Task: estimate the DFT-PBE result for the (110) surface of HfTi3 (Pmmm) (9.7 Å film) (remark: doubtful: the cells may differ in a second way, such as a distortion that only some of them made, so their differences needn't come from the stated change).
Answer: surface energy 1.62 J/m2

Q: What does PBE+D3(BJ) give for the (100) surface of epsilon-Cu$_{3}$Sn (Pmmn, orthorhombic) (8.5 Å thick layer) (remark: doubtful: it includes the strain energy of another functional's geometry)?
A: The surface energy is 1.46 J/m2.